| compound | system | theory | remark | result |
|---|---|---|---|---|
| Ru-doped Mo(100) (one substitutional dopant, site 1.4 Å below the surface) | - | r2SCAN+rVV10 on rescaled rev-vdW-DF2 geometries | the same calculation in rev-vdW-DF2 missed its lab check on pure metals | substitution energy (Ru taken from solid Ru, Mo returned to solid Mo) 0.54 eV; segregation energy (from the like site 4.6 Å deep, negative if this site is favored) 0.13 eV |
| near-interface Ge dangling bond with three Ge back-bonds at SiO2/Ge(001) | 0.7 Å into the Ge from interface 1, total charge +1, reaction: Ge-H + H in a bond of the channel → bare Ge + H2 | r2SCAN | one path at one site in one model; only H's modes are counted; not checked against measurements | zero-point correction to the forward barrier (with hydrogen) -0.065 eV; zero-point correction to the forward barrier (with deuterium) -0.046 eV; zero-point correction to the reverse barrier (with hydrogen) -0.058 eV; zero-point correction to the reverse barrier (with deuterium) -0.041 eV; zero-point correction to the reaction energy (with hydrogen) -0.007 eV; zero-point correction to the reaction energy (with deuterium) -0.005 eV |
| amorphous In-Ga-Zn oxide (In:Ga:Zn = 3:1:1) | O atom (bonded to 1 In and 2 Ga; to 1 In, 1 Ga and 1 Zn without the defect; 2.66 Å from the defect) at an O vacancy holding two H (charge 0; as two H on metals; the missing O was bonded to 2 In and 2 Zn; nearest metals Zn at 1.9 Å, In at 2.2 Å, Zn at 2.5 Å, In at 2.5 Å and Zn at 3.0 Å) | LAK on r2SCAN geometries | such values missed their lab check; a learned potential made the glass | quadrupole coupling C_Q of ¹⁷O 5.24 MHz |
| the reaction SiF3CH3* → SiF2CH3* + F* on Si-terminated tetragonal MoSi2(112) precovered with 14.5 F per nm² | 1.24 nm² cell | rev-vdW-DF2 | not checked against measurements; the surface itself rearranges; the layer rearranges into a lower form than its reference; an adsorbed state may be short-lived; the layer rearranges into a higher form than its reference, and a lower one may exist; the layer has a lower arrangement that the search missed; may include a further rebuilding of the surface | reaction energy (each species adsorbed separately) 1.31 eV |